First-principles data

* monoclinic C₁₂H₁₀CrO₃S (No. 4): r2SCAN+SOC SOC-corrected r2SCAN band gap 3.27 eV
* YNi2Zn10 (Fmmm): DFT-r2SCAN average volume of yttrium atoms by Bader partitioning 15.4 Å^3, average volume of nickel atoms by Bader partitioning 13.1 Å^3, average volume of zinc atoms by Bader partitioning 14.6 Å^3
* monoclinic FrAsBrF₃ (No. 12): DFT-r2SCAN average electron effective mass 2.40 mₑ
* tetragonal Zr₂Ti₅Ni₂Al (No. 127): DFT-r2SCAN (ρλ)_max (worst transport axis) 48.9 ×10⁻¹⁶ Ω m²
* Sr2CuNiN2 (Pmmm): DFT-r2SCAN compression modulus 97 GPa
* orthorhombic CaCu₄Si₂ (No. 65): DFT-r2SCAN elastic shear modulus 55.9 GPa, E-modulus 143 GPa, Poisson's ratio 0.28, D_calc 5.63 g/cm³, bulk modulus (K) 109 GPa, elastic anisotropy index Aᵁ 0.87
* tetragonal HfCuSiAs (No. 129): DFT-r2SCAN abs. cross section per particle volume (small sphere in water, 400–700 nm) 11 μm²/μm³, abs. cross section per particle volume (small sphere in water, 700–1350 nm) 5.4 μm²/μm³
* orthorhombic V₆RuRh (No. 65): DFT-r2SCAN plasma frequency 4.47 eV, vF,rms 3.62 ×10⁵ m/s, ρ0λ product 10.1 ×10⁻¹⁶ Ω m², minimum unscreened plasma frequency 4.31 eV, ωp,max 4.70 eV, resistivity–mean free path product along the best axis 9.50 ×10⁻¹⁶ Ω m²
* tetragonal CaYIr₄Ge₄ (No. 123): DFT-r2SCAN imaginary part of the dielectric constant due to interband transitions at 3 eV 12, imaginary part of the dielectric constant due to interband transitions at 5 eV 9.3
* CdGa2Br2Cl6 (P-3): r2SCAN+rVV10 VB1–VB2 splitting 0.41 eV
* monoclinic LaHfZrN₃ (No. 11): DFT-r2SCAN minimum hafnium–nitrogen bond distance d_min 2.18 Å, minimum zirconium–nitrogen bond distance d_min 2.23 Å, minimum lanthanum–nitrogen bond distance d_min 2.61 Å
* tetragonal BaW₂P₂ (No. 139): DFT-r2SCAN (remark: elastically unstable) stiffness matrix element C11 130 GPa, stiffness matrix element C12 182 GPa, stiffness matrix element C13 57.5 GPa, stiffness matrix element C33 147 GPa, stiffness matrix element C44 36.3 GPa, stiffness matrix element C66 101 GPa